Formula & System & Functional & Remark & ¹¹⁵In NQCC (C_Q) [MHz] & EFG asymmetry parameter η \\
\hline
a-InGaZnO₄ at a low density of 5.53 g/cm³ & In atom (with a share of the trapped electrons; neighbours O at 2.13, 2.17, 2.21 and 2.27 Å; nearest metal In at 2.76 Å; 2.05 Å from the defect) at an O vacancy (charge 0; the missing O was bonded to 4 In; nearest metals In at 2.0 Å, In at 2.1 Å, In at 2.5 Å, In at 2.5 Å and Ga at 3.5 Å) & LAK on r2SCAN geometries & such values missed their lab check, which had only other elements; a learned potential made the glass & 244 & 0.89 \\